DFT results

optB88-vdW//rev-vdW-DF2 predicts that the reaction CCHCHCO* → CHCHC* + CO* on Rh(111) (remark: the same calculation in rev-vdW-DF2 missed its lab check) has an activation energy (Ea) relative to the adsorbed reactant state of 0.87 eV.

r2SCAN+rVV10//rev-vdW-DF2 gives the reaction cyclo[CCHCH2CHCHCHCHCH]* → cyclo[CCCH2CHCHCHCHCH]* + H* on Si-terminated IrSi(011) (axes b < a < c) (remark: the same calculation in rev-vdW-DF2 missed its lab check) an activation energy (Ea) relative to the adsorbed reactant state of 1.12 eV.

RPBE//rev-vdW-DF2 predicts that the reaction Al(acac)Cl2* → AlCl2* + acac* on Al-terminated θ-CuAl2(001) (acac: acetylacetonate) (remark: an adsorbate has partly split; DFT didn't follow the whole path) has an activation energy (Ea) relative to the adsorbed reactant state of 1.00 eV.

r2SCAN+rVV10//rev-vdW-DF2 predicts that CH2CCH* → CHCCH* + H* on Co/Si-terminated CoSi2(110) (remark: the same calculation in rev-vdW-DF2 missed its lab check) has an activation energy (Ea) relative to the adsorbed reactant state of 1.04 eV.

rev-vdW-DF2 predicts that the Cl-transfer step from adsorbed SiH2Cl2 to the Cu(111) surface, SiH2Cl2* → SiH2Cl* + Cl* (remark: this method missed its lab check) has an activation energy (Ea) relative to the adsorbed reactant state of 0.42 eV and an Ea,app (from the gas-phase reactant) of -0.02 eV.

RPBE//rev-vdW-DF2 predicts that CHC* → CH* + C* on Al-terminated Al3Ti(110) (remark: the saddle has no imaginary mode on a rigid slab) has an activation energy (Ea) relative to the adsorbed reactant state of 0.90 eV.

rev-vdW-DF2 gives dissociation of adsorbed CH3C(CH2)NC(CH3)NC(CH3)CH3 into adsorbed CH3C(CH2)NC(CH3)NC(CH2)CH3 and an adsorbed H atom on Ni-terminated δ-Ni2Si(100) (axes b < a < c) (remark: this method missed its lab check) an activation energy (Ea) relative to the adsorbed reactant state of 0.38 eV and an Ea,app (from the gas-phase reactant) of -2.51 eV.

rev-vdW-DF2 gives the reaction Ru(cymene)* → Ru(cyclo[C(CH(CH3)2)CHCHC(CH2)CHCH])* + H* on Ru(0001) (cymene: p-cymene) (remark: this method missed its lab check) an activation energy (Ea) relative to the adsorbed reactant state of 0.86 eV.

RPBE//rev-vdW-DF2 gives the reaction Ru(C6H6)(chd)* → Ru(cyclo[CCHCHCHCHCH])(chd)* + H* on Al-terminated RuAl(100) (chd: 1,3-cyclohexadiene) (remark: the barrier may be too low, as DFT didn't follow the whole path; the reactant is unbound in this method, so this means little) an activation energy (Ea) relative to the adsorbed reactant state of 1.18 eV.

r2SCAN+rVV10//rev-vdW-DF2 predicts that the elementary step MoO2(NH)Cl2* → MoO2(NH)Cl* + Cl* on β-Mo2N(001) (Mo/N termination) (remark: the same calculation in rev-vdW-DF2 missed its lab check) has an activation energy (Ea) relative to the adsorbed reactant state of 0.12 eV.

RPBE//rev-vdW-DF2 predicts that the elementary step AlH2(N(CH3)3)* → AlH(N(CH3)3)* + H* over the Al/Sc-terminated Al3Sc(111) slab has an activation energy (Ea) relative to the adsorbed reactant state of 0.42 eV.

optB88-vdW//rev-vdW-DF2 predicts that the dissociation step SiH3N(CH3)2(a) → N(CH3)2(a) + SiH3(a) on the Si-terminated (10-11) slab of hexagonal MoSi2 (remark: the same calculation in rev-vdW-DF2 missed its lab check) has an activation energy (Ea) relative to the adsorbed reactant state of 0.54 eV and an Ea,app (from the gas-phase reactant) of -0.22 eV.

RPBE//rev-vdW-DF2 predicts that the reaction CHCHCC* → C2H2* + C2* on Mo(321) has an activation energy (Ea) relative to the adsorbed reactant state of 0.95 eV.

optB88-vdW//rev-vdW-DF2 gives the elementary step SiCl2SiCl3* → SiCl3* + SiCl2* over silicon-terminated ZrSi2(021) indexed with c < a < b (remark: the same calculation in rev-vdW-DF2 missed its lab check) an activation energy (Ea) relative to the adsorbed reactant state of 0.81 eV.

rev-vdW-DF2 gives SiCl2CH3* → CH3* + SiCl2* on Ir(111) (remark: this method missed its lab check) an activation energy (Ea) relative to the adsorbed reactant state of 0.62 eV.

optB88-vdW//rev-vdW-DF2 gives splitting of chemisorbed SiCl2F into adsorbed SiCl2 and a fluorine adatom on Si-terminated NiSi2(111) (remark: the same calculation in rev-vdW-DF2 missed its lab check) an activation energy (Ea) relative to the adsorbed reactant state of 1.14 eV.

r2SCAN+rVV10//rev-vdW-DF2 predicts that the reaction CH2* → CH* + H* on Al/Ni-terminated NiAl(110) (remark: the same calculation in rev-vdW-DF2 missed its lab check) has an activation energy (Ea) relative to the adsorbed reactant state of 0.27 eV.

r2SCAN+rVV10//rev-vdW-DF2 gives the reaction CH2CHCHC* → CHCHCHC* + H* on Si-terminated tetragonal WSi2(112) (remark: the same calculation in rev-vdW-DF2 missed its lab check; the surface itself rearranges) an activation energy (Ea) relative to the adsorbed reactant state of 1.55 eV.

RPBE//rev-vdW-DF2 predicts that the reaction CH3CC* → CH2CC* + H* on Si-terminated C49-TiSi2(021) (axes a < c < b) has an activation energy (Ea) relative to the adsorbed reactant state of 1.31 eV.

optB88-vdW//rev-vdW-DF2 gives AlClI* → AlCl* + I* on Al/Co-terminated CoAl(110) (remark: the same calculation in rev-vdW-DF2 missed its lab check; a bond is so stretched that an adsorbate may be little more than its pieces) an activation energy (Ea) relative to the adsorbed reactant state of 0.18 eV.

r2SCAN+rVV10//rev-vdW-DF2 gives the reaction SiBr2Cl* → SiBrCl* + Br* on Si-terminated NbSi2(10-12) (remark: the same calculation in rev-vdW-DF2 missed its lab check) an activation energy (Ea) relative to the adsorbed reactant state of 0.17 eV.

RPBE//rev-vdW-DF2 gives COH* → CO* + H* on N/Ti-terminated TiN(100) an activation energy (Ea) relative to the adsorbed reactant state of 0.91 eV.

RPBE//rev-vdW-DF2 gives the SiBr* → Br* + Si* step on silicon-terminated TaSi2(10-12) (remark: the saddle has no imaginary mode on a rigid slab; an earlier saddle may be higher) an activation energy (Ea) relative to the adsorbed reactant state of 0.76 eV.

RPBE//rev-vdW-DF2 predicts that the elementary step *Al(N(CH3)2)2Cl → *Al(N(CH3)2)Cl + *N(CH3)2 over the Al–Rh-terminated RhAl (110) facet has an activation energy (Ea) relative to the adsorbed reactant state of 0.67 eV and an Ea,app (from the gas-phase reactant) of -0.44 eV.